Q: What does r2SCAN give for O4SiSn in P321?
A: The enthalpy of formation is -2.20 eV atom⁻¹.